Computed values

Calculations on the first transition state in the aqueous oxidation of the Si-P bond of SiH2(OH)-PH2 (a cluster model of phosphorus-doped silicon) by H2O2 with F⁻ (3 further explicit waters, etchant at 1 mol/L, its parts already together, multistep oxidation; at this point: Si-O forms and H transfer) with ωB97M-V/SMD//B3LYP-D4 yield a WBI of the Si–P bond to the leaving group of 0.92, an IAO charge on the central Si atom of 1.02 e, a charge of the departing P atom in the intrinsic atomic orbital basis of -0.21 e and a Wiberg bond index of the forming Si–O bond of 0.30.
Calculations on the second intermediate in the aqueous cleavage of the Si-P bond of SiF3-PH2 (a cluster model of phosphorus-doped silicon) by water (3 further explicit waters, in pure water, associative path; at this point: adduct) with ωB97M-V/SMD//B3LYP-D4 yield a WBI of the Si–P bond to the leaving group of 0.88, an IAO charge on the central Si atom of 1.75 e, a charge of the departing P atom in the intrinsic atomic orbital basis of -0.22 e and a Wiberg index of the Si–O bond just formed of 0.66.